At the PBEsol level, a 2D form of HfSn3Se6S2 (remark: doubtful: the gap is so narrow that the bands may be inverted) shows a conduction-band effective mass of 0.37 m_e.

At the PBEsol level, AlNbO4 (P-4m2) (at 5 GPa) (remark: doubtful) shows a conduction-band effective mass of 0.68 m_e.

According to PBEsol, rhombohedral Mg2Zn3O5 (R3m, No. 160) (3 GPa) has a conduction-band effective mass of 0.22 m_e.

According to LDA, tetragonal SnZnO2 (P4mm, No. 99) has a conduction-band effective mass of 0.46 m_e.